Q: What does PET-OMAD-S (machine-learned potential) give for orthorhombic BaSrHfTiO6 (Pmmm) (+2% (100) biaxial strain, out-of-plane dimension fixed)?
A: The strain energy is 12.68 meV atom⁻¹ and the average in-plane stress (σxx + σyy)/2 (tensile > 0) is 7.377 GPa.

Q: What does CHGNet 0.3.0 (machine-learned potential) give for monoclinic ScAl3O6 (Cm) ((100)-plane biaxial strain: +3.6%)?
A: The strain energy is 19.54 meV atom⁻¹ and the average in-plane stress (σxx + σyy)/2 (tensile > 0) is 8.082 GPa.

Task: estimate the Stillinger-Weber (force field) result for orthorhombic Cd2ZnS2Se (Imm2) ([010] axis strained uniaxially by -3.6%).
Answer: strain energy 8.878 meV atom⁻¹ and uniaxial stress (tension positive) -3.216 GPa

Task: estimate the MACE-MPA-0 (machine-learned potential) result for orthorhombic Pt5NiGe3Si (Amm2) (-3% axial strain along [100] at fixed cross-section).
Answer: strain energy 15.40 meV atom⁻¹ and uniaxial stress (tension positive) -11.10 GPa

Task: estimate the MACE-MPA-0 (machine-learned potential) result for monoclinic In2AlN2As (Pm) ((010)-plane biaxial strain: +1.6%).
Answer: strain energy 4.004 meV atom⁻¹ and average in-plane stress (σxx + σyy)/2 (tensile > 0) 2.253 GPa

Q: What does PET-OMat-S (machine-learned potential) give for orthorhombic Pb2ZrTiO6 (Amm2) ([010] axis strained uniaxially by +1%)?
A: The strain energy is 0.576 meV atom⁻¹ and the uniaxial stress (tension positive) is 1.304 GPa.

Task: estimate the MACE-MPA-0+D3(BJ) (machine-learned potential) result for orthorhombic WMoSTe2Se (Pmn21) ((010)-plane biaxial strain: +3.6%).
Answer: strain energy 29.02 meV atom⁻¹ and average in-plane stress (σxx + σyy)/2 (tensile > 0) 5.833 GPa

Task: estimate the PET-MAD-S 1.6 (machine-learned potential) result for Li2TaNbO6 (R3) (+3% biaxial strain in the (0001) plane, other dimensions held).
Answer: strain energy 19.89 meV atom⁻¹ and average in-plane stress (σxx + σyy)/2 (tensile > 0) 9.157 GPa

Task: estimate the PBEsol result for zinc blende SnC (F-43m) ([110] axis strained uniaxially by -0.8%).
Answer: strain energy 0.798 meV atom⁻¹

Task: estimate the optB88-vdW result for Ba2TiSnO6 (P4/mmm) (+1.6% biaxial strain in the (001) plane).
Answer: strain energy 6.245 meV atom⁻¹ and average in-plane stress (σxx + σyy)/2 (tensile > 0) 4.672 GPa

Q: What does MACE-MPA-0 (machine-learned potential) give for hexagonal W2Mn3Si (P63/mmc) ([0001] axis strained uniaxially by -3.6%)?
A: The strain energy is 14.16 meV atom⁻¹ and the uniaxial stress (tension positive) is -10.37 GPa.

Q: What does PET-OMat-S (machine-learned potential) give for MnFeCo3Ni3 (P4mm) (+1% uniaxial strain along [110])?
A: The strain energy is 0.734 meV atom⁻¹ and the uniaxial stress (tension positive) is 2.068 GPa.

Q: What does EAM (force field) give for orthorhombic WMo (Cmmm) ((010)-plane biaxial strain: +4.5%)?
A: The strain energy is 87.89 meV atom⁻¹ and the average in-plane stress (σxx + σyy)/2 (tensile > 0) is 18.08 GPa.

Q: What does PBE+D3(BJ) give for hexagonal MoSeTe (P-6m2) (-2.25% (0001) biaxial strain, out-of-plane dimension fixed) (remark: doubtful)?
A: The strain energy is 14.73 meV atom⁻¹.

Task: estimate the PBE result for orthorhombic Cu12Sn3Sb (Pmm2) (+1.5% (001) biaxial strain, out-of-plane dimension fixed) (remark: doubtful).
Answer: strain energy 4.611 meV atom⁻¹

Q: What does PBEsol give for tetragonal ZrO2 (P42/nmc) (+1.12% shear, axes [110] and [001])?
A: The strain energy is 0.139 meV atom⁻¹ and the shear stress is 0.358 GPa.

Task: estimate the PBE result for cubic GaN ((001)-plane biaxial strain: +0.75%).
Answer: strain energy 1.011 meV atom⁻¹ and average in-plane stress (σxx + σyy)/2 (tensile > 0) 1.818 GPa

Task: estimate the MACE-MPA-0 (machine-learned potential) result for orthorhombic IrMoO5 (Amm2) ((001)-plane biaxial strain: +2.4%).
Answer: strain energy 18.62 meV atom⁻¹ and average in-plane stress (σxx + σyy)/2 (tensile > 0) 8.686 GPa

Task: estimate the SevenNet-l3i5+D3(BJ) (machine-learned potential) result for 3R-WS2 (R3m) (+2% biaxial strain in the (10-10) plane).
Answer: strain energy 4.856 meV atom⁻¹ and average in-plane stress (σxx + σyy)/2 (tensile > 0) 2.143 GPa

Q: What does GFN1-xTB (tight binding) give for trigonal In5AlP4As2 (P3m1) ((0001)-plane biaxial strain: -1%)?
A: The strain energy is 1.900 meV atom⁻¹ and the average in-plane stress (σxx + σyy)/2 (tensile > 0) is -1.193 GPa.

Task: estimate the MACE-MPA-0 (machine-learned potential) result for monoclinic ZrTiNb2N4 (C2/m) ([100] axis strained uniaxially by -1%).
Answer: strain energy 0.591 meV atom⁻¹ and uniaxial stress (tension positive) -1.692 GPa

Task: estimate the PBEsol result for rock salt SnP (Fm-3m) ([001] axis strained uniaxially by -4.5%) (remark: doubtful).
Answer: strain energy 27.83 meV atom⁻¹

Task: estimate the PET-OMat-S (machine-learned potential) result for grattarolaite (Fe3PO7) ((0001)-plane biaxial strain: -0.75%) (remark: not the ground state).
Answer: strain energy 0.683 meV atom⁻¹ and average in-plane stress (σxx + σyy)/2 (tensile > 0) -1.235 GPa

Q: What does PET-MAD-S 1.6 (machine-learned potential) give for trigonal Pb3S2Se (P-3m1) (+1.6% (0001) biaxial strain, out-of-plane dimension fixed)?
A: The strain energy is 4.990 meV atom⁻¹ and the average in-plane stress (σxx + σyy)/2 (tensile > 0) is 1.754 GPa.